Computed values

CsKMgF4 in I4mm by DFT (r2SCAN) -> formation energy -3.35 eV per atom
SeF in P1 by r2SCAN+rVV10 -> formation energy -1.09 eV per atom
Mg3Cu2Ga9 in Immm by DFT (r2SCAN) -> formation energy -0.10 eV per atom
La4Cd3Tl in R-3m by DFT (r2SCAN) -> formation energy -0.42 eV per atom
Ba3Ce2O5Cl2 in I4/mmm by r2SCAN+U -> formation energy -3.25 eV per atom
SrAg2Te2 in C2/c by r2SCAN+rVV10 -> formation energy -0.77 eV per atom
SrMg2Zn3 in Cmcm by DFT (r2SCAN) -> formation energy -0.16 eV per atom
Gd2CrN2H2 in I4/mmm by DFT (r2SCAN) -> formation energy -1.13 eV per atom